DFT results

Within r²SCAN+D3(BJ), C₆H₁₄P₄O₄Te₂ in No. 2 (biaxial ε_∥ = -2.4%, (001) plane) is found to have a calculated smallest direct gap of 0.717 eV.